compound & space group & system & theory & remark & result & measured \\
\hline
4H-silicon carbide & - & -1% isotropic strain within the (11$\bar{2}$0) plane & DFT (PBEsol) & - & hole effective mass (harmonic mean over directions) 0.639 m₀; total energy per atom referenced to zero strain 3.632 meV/atom; average in-plane stress (tensile positive) -5.614 GPa & unstrained SiC (4H, P63mc): hole mass = 1 m_e (300 K) \\
orthorhombic BCTSe (BaCu$_2$SnSe$_4$) & Ama2, #40 & -2% isotropic strain within the (001) plane & DFT (PBE) & doubtful & hole effective mass (harmonic mean over directions) 1.188 m₀ & - \\
hexagonal Hf$_3$Si$_3$N$_8$ & P$\bar{6}$, #174 & - & DFT (PBEsol) & - & hole effective mass (harmonic mean over directions) 3.823 m₀ & - \\
orthorhombic MgCd$_2$Zn$_3$O$_6$ & C222, #21 & +0.5% isotropic strain within the (010) plane & PBEsol+D3 & - & hole effective mass (harmonic mean over directions) 0.374 m₀ & - \\
orthorhombic PbZnSSe & Pmm2, #25 & - & r2SCAN meta-GGA & - & hole effective mass (harmonic mean over directions) 0.547 m₀ & - \\
monoclinic SnMoO$_5$ & P2$_1$/m, #11 & +0.8% isotropic strain within the (001) plane & DFT-LDA & doubtful & hole effective mass (harmonic mean over directions) 3.239 m₀ & - \\
monoclinic MgZn$_2$O$_3$ & Cm, #8 & +2.4% [100] uniaxial strain & DFT (PBE) & doubtful: the differences between the cells may be largely numerical noise or rounding & hole effective mass (harmonic mean over directions) 0.745 m₀ & - \\
monoclinic Lu$_4$AlNbO$_{10}$ & Cc, #9 & +4.5% isotropic strain within the (001) plane & r2SCAN+D3(BJ) & doubtful & hole effective mass (harmonic mean over directions) 8.971 m₀ & - \\
GaInO3 & R32 & - & DFT (PBEsol) & doubtful & hole effective mass (harmonic mean over directions) 2.157 m₀ & - \\
gamma-cuprous iodide & - & - & DFT (PBEsol) & - & hole effective mass (harmonic mean over directions) 0.371 m₀ & hole mass = 1.4 m_e (from emission band temperature shift, exciton-electron collision emission) \\
trigonal ScAl$_3$N$_4$ & P3m1, #156 & - & r2SCAN meta-GGA & - & hole effective mass (harmonic mean over directions) 1.375 m₀ & - \\
Ti2Pt2GeSi & P-4m2 & - & DFT-LDA & - & hole effective mass (harmonic mean over directions) 0.705 m₀; modulus of rigidity (Hill average) 71.11 GPa; Young's modulus (Voigt–Reuss–Hill average) 188.9 GPa; c$_{11}$ 292.3 GPa; c$_{12}$ 104.9 GPa & - \\
tetragonal TaSbO$_5$ & I4mm, #107 & - & RPBE & doubtful & hole effective mass (harmonic mean over directions) 1.484 m₀ & - \\
tetragonal KBiSn$_2$O$_6$ & P4/mmm, #123 & - & DFT (PBEsol) & doubtful & hole effective mass (harmonic mean over directions) 1.584 m₀ & - \\
hexagonal WMoS$_2$Se$_2$ & P$\bar{6}$m2, #187 & - & r2SCAN+D3(BJ)-ATM & - & hole effective mass (harmonic mean over directions) 0.783 m₀; modulus of rigidity (Hill average) 37.05 GPa; Young's modulus (Voigt–Reuss–Hill average) 89.95 GPa; c$_{11}$ 217.2 GPa; c$_{12}$ 51.28 GPa & - \\
Li2MnF6 & P-3m1 & -1% biaxial strain in the (0001) plane & DFT (PBEsol) & doubtful & hole effective mass (harmonic mean over directions) 5.550 m₀ & - \\